First-principles data

Compound	Symmetry	Theory	Minimum Pd–Zn interatomic distance [Å]	Minimum Ti–Zn interatomic distance [Å]
ZnPdTi	I4mm, #107	r²SCAN	2.67	2.71